Computed values

- bare Ir(111) surface, Cl atom (in Cl3Mo; bonded to Mo) of the adsorbed product of the step MoCl4* → MoCl3* + Cl* (earlier: MoCl5 dissociates at its bond to Cl), coverage 0.98 per nm²: r2SCAN ΔSCF on r2SCAN+rVV10 geometries (remark: its lab check passed, but had no case like this; the product may have lower forms; a charge-transfer final state, so the main line may lie higher) Cl 2p3/2 binding energy (referenced to the Fermi level, calibrated to one measured line) 197.37 eV
- hydroxylated monoclinic HfO2(-111), with 2.3 terminal OH and 2.3 bridging OH per nm², Cl atom (bonded to Sn, and to Hf of the surface; Cl-Sn 2.57 Å, Cl-surface Hf 2.64 Å) of intact adsorbed SnCl4, coverage 0.76 per nm²: r2SCAN ΔSCF on r2SCAN+rVV10 geometries (remark: its lab check passed, but had no case like this; a bond of the surface opens) Cl 2p3/2 core ionization energy (relative to the vacuum level of the surface with no adsorbate, calibrated using one experimental peak) 204.03 eV